Computed values

2H-AlN, Al-site Au, neutral, 2 unpaired electrons, averaged over directions; PBEsol (partly with r2SCAN force constants) + T-matrix and Boltzmann transport (remark: the same calculation in r2SCAN missed its lab check; leaves out scattering by the defect's spin or reorientation; rough, as its electronic state depends on the k-points; sensitive to a small gap between the defect's levels); critical defect concentration for a 10% drop in κ$_{L}$ at room temperature: 1.4e+18 cm^-3; critical defect concentration for a 50% drop in κ$_{L}$ at room temperature: 2.5e+19 cm^-3
amorphous phase of In-Ga-Zn-O with 2:1:3 cation stoichiometry, O atom (neighbours Zn at 1.90 Å (which has 4 O), Zn at 1.92 Å (4 O), Zn at 1.99 Å (4 O), In at 2.19 Å (5 O)), defect-free, quenched sample 7, 1 eV broadening, energy scale calibrated to ZnO's measured peak; LAK with a full core hole on r2SCAN geometries (remark: such values missed their lab check; a learned potential made the glass); oxygen K-edge XAS onset (0.25 Mb cross-section threshold): 532.34 eV; E$_{centroid}$ (O K-edge XAS, 528–548 eV): 538.70 eV; energy of the absorption maximum in the single-peaked O K-edge spectrum: 534.7 eV
GaN [P6$_{3}$mc], interstitial Na at the perfect basal screw dislocation, Burgers vector 1/3⟨11-20⟩, line along ⟨11-20⟩, core structure: shuffle set, in the middle of a six-membered ring, one defect per 12.7 Å of line; r2SCAN (remark: not checked against measurements); charge transition level ε(+2/+1) at the dislocation core, relative to the bulk VBM: 0.25 eV; charge transition level ε(+1/0) at the dislocation core, relative to the bulk VBM: 1.29 eV; charge transition level ε(0/-1) at the dislocation core, relative to the bulk VBM: 1.73 eV
amorphous phase of In-Ga-Zn-O with 3:2:1 cation stoichiometry, O atom (bonded to 3 In and 2 Zn; 3.69 Å from the defect) at interstitial H (charge -1; as a hydroxyl; nearest metals Ga at 2.3 Å, Zn at 2.6 Å, In at 2.7 Å, Ga at 2.7 Å and Ga at 3.0 Å); r2SCAN (remark: not checked against measurements; a learned potential made the glass; it may ionize in a larger cell; metals trap two of the electrons, and in HSE06 such forms are almost never as stable as charge +1; without the cell's charged background, about 0.2 eV higher per unit of positive charge; with the core hole its sign may differ); initial-state contribution to the O 1s binding energy shift from the average over O atoms in the defect-free film: -0.14 eV; ΔE$_{B}$(O 1s, initial state) with respect to the same site in the defect-free cell: -0.04 eV
β-Ga$_{2}$O$_{3}$, O-site S paired with a vacant Ga site, charge 0, spin 1/2, on the Ga site with 4 O at a mean 1.84 Å and the O site with 3 Ga at a mean 1.87 Å, about C1 symmetry, nucleus: O with 1 S at 1.60 Å and 1 Ga at 2.02 Å, 1.6 Å from the atom with the most spin; HSE06 (remark: a lower, rearranged state exists); isotropic hyperfine parameter a for ¹⁷O: -21.8 MHz; A$_{dip}$(¹⁷O) (A∥ = A$_{iso}$ + 2A_dip): -21.2 MHz; ¹⁷O quadrupolar coupling constant C$_{Q}$: -10.3 MHz; asymmetry parameter η: 0.36; atomic spin population (Voronoi partitioning): 0.115 electrons; N$_{s}$↑ − N$_{s}$↓ in the atom's PAW sphere: 0.003 electrons
amorphous In-Ga-O with In:Ga = 2:1, In atom (bonded to 6 O at 2.13 to 2.37 Å), defect-free, quenched sample 5; r2SCAN with semicore states (remark: such values missed their lab check, which had only other elements; a learned potential made the glass); ¹¹⁵In quadrupole coupling C_Q (eQV_zz/h): 237 MHz
4H-SiC [P6$_{3}$mc], Si-site Pt, 4H polytype, charge -2, spin 1, on the hexagonal site of Si, about C3v symmetry, nucleus: C with 4 Si at 1.87 to 1.90 Å, 4.78 Å from the atom with the most spin, mean of 6 alike; DD-PBE0 on HSE06 geometries (remark: the ground state is unsure); ¹³C Fermi contact term a: 9.68 MHz; dipolar ¹³C hyperfine coupling constant T (A∥ = a$_{iso}$ + 2T): 1.47 MHz; atomic spin population (Voronoi partitioning): 0.027 electrons
an extra Re atom in amorphous ZrB2, relaxed from the largest voids, mean over sites; r2SCAN (remark: a learned potential made the glass); Re Bader charge in the transition state for the lowest-barrier migration hop: -0.31 e; Bader volume of Re at the saddle point of the lowest-barrier hop: 18.2 Å^3; atomic magnetic moment of Re at the saddle of the minimum-barrier hop: 0 Bohr magnetons; nearest-neighbor distance of Re at the saddle point of the lowest-barrier hop: 2.11 Å
shorted FeCAP made of (001)-oriented Pca21 ZrO$_{2}$ and W(110) electrodes, 8 cation planes thick, bcc W strained to fit the film, abrupt single-domain model, polarization counted from cubic fluorite, with 1/2 O added for each outermost cation at its top interface, polarized toward the top interface, at the interface that the polarization points toward; r2SCAN+rVV10 (remark: not checked against measurements; the film reconstructed here); interface distance d from the film's terminal cations to the electrode's first atomic layer: 2.70 Å; buckling of the first electrode layer: 0.29 Å; Bader charge per unit area of the electrode half nearer the interface: 4.00 e/nm²; Bader atomic charge averaged over the film's outermost O atoms: -1.26 e; signed distance from the film's outermost cation plane to its outermost oxygen atom (outward positive): 1.38 Å
Hf [P6$_{3}$/mmc], Cl$_{\mathrm{i}}$ diffusion, in the fastest direction, within the (001) plane, under 1 bar of Cl2, as if the solution stayed dilute and no compound formed; r2SCAN + harmonic transition-state theory (remark: not checked against measurements; beyond the dilute limit, so only a formal value); log10 permeability in atoms/(m·s) at 100 °C: -0.2; log10 permeability in atoms/(m·s) at 400 °C: 7.8; log10 permeability in atoms/(m·s) at 800 °C: 11.7
Mn substituting for Ni at the symmetric Σ3 [1$\bar{1}$0] tilt grain boundary with (111) boundary plane in fluorite NiSi$_{2}$, substituting for Ni 2.1 Å from the boundary plane, one solute atom per 0.88 nm²; r2SCAN (remark: not checked against measurements); solute segregation energy, referenced to a substitutional site in bulk NiSi$_{2}$ (negative values favour segregation): 1.52 eV
single O vacancy in the near-interface region of an amorphous SiO$_{2}$/($\bar{2}$01)-oriented β-Ga$_{2}$O$_{3}$ structure, 3.1 Å into the amorphous SiO2 from interface 2, at a site bonded to 2 Si; r2SCAN (remark: one site in one model; one charge is only metastable; includes a wider rearrangement of the stack; its rebonding leaves an atom further out short of a bond; not converged with the cell's size; the same calculation in HSE06 missed its lab check); (+2/+1) trap energy level above the β-Ga$_{2}$O$_{3}$ valence band (E$_{T}$ − E$_{V}$): 3.42 eV
aqueous cleavage of the Si-Si bond of SiH(OSiH3)(SiH3)-SiH3 (a cluster model of silicon's native oxide) by water (helped by NH3), 3 further explicit waters, etchant at 1 mol/L, an alternative to the lowest path found, associative path; r2SCAN-D4/SMD//B3LYP-D4 (remark: this method missed its lab check); Gibbs energy of activation at 25 °C taken as the largest increase from the reactants or any preceding minimum: 60.4 kJ/mol
HfO$_{2}$ with the monoclinic P21/c structure and dual cation substitution by Ca (3.12%) and W (3.12%), stress-free, one quasi-random Hf30CaWO64 cell; r2SCAN+rVV10; effective coordination number of Ca: 6.7; average bond distance of Ca to its bonded neighbors: 2.279 Å; effective coordination number of Hf: 6.7; average bond distance of Hf to its bonded neighbors: 2.124 Å; effective coordination number of W: 6.3; average bond distance of W to its bonded neighbors: 1.973 Å
fluorine-terminated m-HfO$_{2}$(001) with a bridging F density of 7.6 nm⁻², C atom (in C2H5O; bonded to 2 H, O and C) of reacted Si(OEt)4 (split into C6H15O3Si (on Hf and O) and C2H5O (on Hf)), coverage 0.95 per nm²; r2SCAN on r2SCAN+rVV10 geometries (remark: one of several forms of this termination; the surface is metastable, as it has a lower form; other products may be lower); C Bader charge (ground state): 0.56 e; q$_{Bader}$(C) with the core hole (hole charge included): -0.52 e; number of electrons gained by the adsorbate on core-hole formation from Bader analysis, which overestimates the charge transfer: 0.19
zinc-blende GaAs [F-43m], B on Ga's site next to a vacancy of Ga, charge -1, spin 1, about Cs symmetry, nucleus: As with 4 Ga at 2.45 to 2.48 Å, 6.87 Å from the atom with the most spin, mean of 2 alike; HSE06 (remark: the isotropic part lacks core polarization; in a test radical the isotropic part was over 25% off the all-electron value); ⁷⁵As principal hyperfine coupling constant of smallest magnitude: 0.37 MHz; arsenic-75 hyperfine tensor eigenvalue with the middle absolute value: 0.76 MHz; ⁷⁵As A-tensor principal value A$_{3}$ (ordered by increasing magnitude): 26.1 MHz
alpha-quartz SiO$_{2}$, Si-site Tc, net spin 3 μB at charge 0 and 4 μB at charge -1; DD-r2SCAN (remark: other motions may carry the capture; such barriers missed their lab check, and real ones can be far lower); electron capture barrier from Marcus theory (initial charge state 0): 0.91 eV
bilayer of GaSe-type Ga2SSe (S-Ga-Ga-Se from the bottom) on GaS in AbbA BaaB stacking, sites lettered from the bottom, anions in capitals, strained to a common lattice; rev-vdW-DF2 (remark: not checked against measurements; sensitive to the choice of valence shells); interlayer separation measured between the facing planes of atoms: 3.148 Å
amorphous phase of In-Ga-Zn-O with 5:1:3 cation stoichiometry, O atom (bonded to 3 In and 1 Zn at 2.04 to 2.27 Å), defect-free, quenched sample 6; LAK on r2SCAN geometries (remark: such values missed their lab check; a learned potential made the glass); oxygen-17 quadrupolar coupling C_Q: 1.71 MHz
alpha-Al$_{2}$O$_{3}$ [R$\bar{3}$c], Ta interstitial, charge 0, spin 1/2, about C1 symmetry, nucleus: O with 4 Al at 1.85 to 2.09 Å, 3.16 Å from the atom with the most spin; HSE06; smallest-magnitude principal value of the ¹⁷O hyperfine tensor: -21.1 MHz; ¹⁷O principal hyperfine coupling constant (middle by magnitude): -21.4 MHz; ¹⁷O A-tensor eigenvalue of largest magnitude: -28.2 MHz; core-polarization contribution to the ¹⁷O isotropic hyperfine coupling constant: 1.19 MHz
InP [F$\bar{4}$3m], recoiling In atom, bonded to 4 P, 144-atom cell at 0 K, kicked about 3° off [111], 3° from pointing at a bonded neighbour, on a line that passes 0.1 Å from the P atom 2.5 Å ahead, one trajectory after a recoil of 11.9 eV; r2SCAN molecular dynamics; recoil atom displacement after 7.73 fs: 0.34 Å; recoil atom displacement after 10.33 fs: 0.45 Å; recoil atom displacement after 15.84 fs: 0.67 Å; recoil atom displacement after 22.27 fs: 0.89 Å; recoil atom displacement after 32.81 fs: 1.14 Å; recoil atom displacement after 50.43 fs: 1.46 Å
conversion of adsorbed RuF5 and adsorbed AlCl3 into adsorbed AlCl3F and adsorbed RuF4 on Al/Ru-terminated RuAl(110); r2SCAN+rVV10//rev-vdW-DF2 (remark: this method puts whole depositions too far uphill; the energy of spin polarization is rev-vdW-DF2's; the slab's lower magnetic state isn't used); ΔE of reaction with adsorbates at infinite separation: -1.19 eV
germanium dangling bond with three germanium neighbors after hydrogen addition, close to the interface of GeO$_{2}$ with Ge(001), 1.5 Å into the Ge from interface 2; HSE06 (remark: one site in one model; shallow levels aren't counted; a lower structure may be missing); Fermi-level-independent charge state within the band gap of Ge: 0.00 e
amorphous Ga-Zn-O with Ga:Zn = 1:1, O atom (neighbours Ga at 1.83 Å (which has 4 O), Zn at 1.87 Å (4 O), Zn at 1.91 Å (4 O)), defect-free, quenched sample 3, 1 eV broadening, energy scale calibrated to ZnO's measured peak; LAK with a full core hole on r2SCAN geometries (remark: not checked against measurements; a learned potential made the glass); O K-edge absorption cross section at the 1st of 3 peaks: 1.14 Mb; O K-edge XAS intensity at the top of peak 2 of 3 (as a cross section): 0.59 Mb; σ$_{peak}$ (O K-edge XAS, peak 3 of 3): 0.40 Mb
clean W(110) surface, band of the symmetric C-H stretch of CH3 bonded to C (one mode per cell) at the reacting site after the step EtSH → SEt* + H* (EtSH dissociates at a bond to H), 1.1 nm² cell; r2SCAN+rVV10 (remark: the product may have lower forms); average bond length for the stretching mode: 1.093 Å; longitudinal Cartesian force constant between the bonded atoms: 29.9 eV/Å²
a single Rh adatom on Au(111); PBEsol (remark: the same calculation in r2SCAN+rVV10 missed its lab check on metal adatoms; functionals disagree on its spin); E$_{ads}$ (vs. isolated atom, negative = bound): -3.941 eV
monoclinic ZrO$_{2}$ [P2$_{1}$/c], Zr-site Ir, charge +2, spin 3/2, about C1 symmetry, nucleus: Zr with 7 O at 2.04 to 2.25 Å, 3.23 Å from the atom with the most spin; HSE06 (remark: hardly checked against measurements for such a metal; the isotropic part is numerically unsure by about 3 MHz; the isotropic part lacks core polarization); A(⁹¹Zr) principal value (smallest in magnitude): -4.47 MHz; zirconium-91 principal hyperfine coupling (intermediate in magnitude): -4.86 MHz; largest-magnitude principal value of the ⁹¹Zr hyperfine tensor: -7.77 MHz
amorphous In-Zn-O with In:Zn = 1:2, In atom (bonded to 5 O; 3.58 Å from the defect) at an O vacancy holding one H (charge -1; as H on metal; the missing O was bonded to 1 In and 3 Zn; nearest metals Zn at 1.9 Å, Zn at 2.1 Å, In at 2.3 Å, Zn at 2.4 Å and Zn at 2.8 Å); r2SCAN (remark: such values missed their lab check, which had only other elements; a learned potential made the glass; it may ionize in a larger cell; metals trap two of the electrons, and in HSE06 such forms are almost never as stable as charge +1; the sign means little, as η is near 1); ¹¹⁵In quadrupole coupling C_Q (eQV_zz/h): -165 MHz; electric field gradient asymmetry parameter: 0.99
β-Si3N4(0001) with 6.0 NH2 and 6.0 NH per nm², band of the bend of CH bonded to two C and Hf (mixed with the C-C stretch of CH bonded to two C and Hf; the 2nd highest in wavenumber of 5 such; 3 modes per cell) at the reacting site after the step N-H* + Hf(MeCp)2Me(OMe) → N-Hf(MeCp)2(OMe)* + CH4, 1.5 nm² cell; rev-vdW-DF2 (remark: not checked against measurements; the product may have lower forms); IR intensity per cell with the field normal to the surface: 1.0 km/mol
clean Pt(111) surface, surface Pt atom (bonded to H and 9 Pt, and to Si of the adsorbate; 0.2 Å above the adsorbate-free surface's top heavy atom; one of 6 alike) beside reacted trisilylamine (split into H3NSi3 (on Pt) and 6 × H (on Pt)), coverage 0.94 per nm²; PBEsol ΔSCF on r2SCAN+rVV10 geometries (remark: its lab check passed, but had no case like this; other products may be lower); binding energy of the Pt 4f7/2 photoemission line (zero at the Fermi level, calibrated using one measured line): 71.65 eV; ΔBE(Pt 4f7/2) vs. the substrate peak: 0.59 eV
single interstitial Mg atom in a-Zn$_{2}$SiO$_{4}$, charge 0, mean over cells' lowest sites; r2SCAN (remark: not checked against measurements; a learned potential made the glass; charge or spin leaves the guest in some cells); solution energy relative to bulk Mg: -2.30 eV; E$_{sol}$ vs. isolated Mg atom: -4.01 eV
cubic Y$_{2}$O$_{3}$ [Ia$\bar{3}$], Y-site Zr paired with Y-site Zr, charge -1, spin 1/2, on the Y site with 6 O at a mean 2.28 Å and the Y site with 6 O at a mean 2.28 Å, about C1 symmetry, nucleus: Zr with 6 O at 2.16 to 2.26 Å, part of the defect and with the most spin; DD-PBE0 on HSE06 geometries (remark: hardly checked against measurements for such a metal; the orbital term is left out, and may be large; the isotropic part lacks core polarization); ⁹¹Zr anisotropic hyperfine coupling constant b (A∥ = a + 2b): -10.5 MHz